Calculated properties

r2SCAN+U+rVV10 predicts that a (100)-oriented surface of CuLiO₂ (C2/m) has an ionization energy of 6.50 eV.
DFT-HSE06 gives CsHTe (Pnna) a ΔEf of -0.64 eV per atom.
DFT-r2SCAN gives BiGa₂LaO₆ (Cmc2₁) a density ρ of 8.17 g/cm^3, an energy relative to competing phases of 49 meV/atom and a cohesive energy Ec of 5.18 eV per atom.
BEEF-vdW, on RPBE's structures predicts that a (112)-oriented surface of MgPt₂Sn₃ (I4̄2d) (slab: large) has an O adsorption energy (BEEF-vdW) of 0.34 eV, an E_ads of CO (BEEF-vdW) of -0.79 eV and a ΔE_O* − ΔE_CO* (BEEF-vdW) of 1.13 eV.
r2SCAN+D4 predicts that AsBiSb₂ (R3m) has a shear modulus of elasticity of 25 GPa and an elastic modulus (E) of 61 GPa.
DFT-r2SCAN gives L21 GaNi₂Ta a density ρ of 11.77 g/cm^3, an energy relative to competing phases of 37 meV/atom, a cohesive energy Ec of 5.39 eV per atom and a N(EF) of 0.48 per eV per atom.
DFT-r2SCAN predicts that Mg₁₉O₂₀Ti (Cmmm) has a highest magnetic moment on any atom of 1.00 μ_B, a μ_0M_s of 0.00 T and an energy change from FM to the most stable non-FM ordering of -78 meV per magnetic atom.
DFT-r2SCAN predicts that Ca₃O₆W (R3) (gap: HSE06, wavelength: 589, thickness: 500) has a computed Kane energy at the minimum direct band gap of 0.13 eV.